formula  space group  case  functional  remark  calculated electronic band gap [eV]  experimental value
ZnGeN2  R3m  -  HSE06  -  0.4  ZnGeN2 (Pna21): band gap 3.3 eV (approximate value)
Mg2STe  P3m1  -  LDA  -  1.4  -
VNbO4  P21  -  r2SCAN  doubtful: the gap is so narrow that the bands may be crossed or inverted  0.0  -
In2Al3NP4  R3m  at 4 GPa  PBEsol  -  0.0  -